Computed values

PBEsol+D3 gives Li₂CdSnS₃Se (space group Cm) a cell volume per atom of 22.4 Å³ per atom.